Computed values

CaMgP₂Se₆ [P-31c] | HSEsol | formation energy -0.86 eV/atom